According to DFT (r2SCAN), the 180° domain boundary on (31-40) in wurtzite CuI (IDB* structure, kink-kink separation 3.5 cells, kink-mediated wall motion using the existing kinks, ε_biax = -3% (⊥ polar axis)) (remark: not checked against measurements) has a polarisation change across the domain wall of 57.2 μC/cm².